Simulation summary

optB88-vdW run on Al3Pt4La (R-3m, #166), +1.5% biaxial strain parallel to (11-20) finished: N(E) within ~0.2 eV of EF = 0.275 states/eV per atom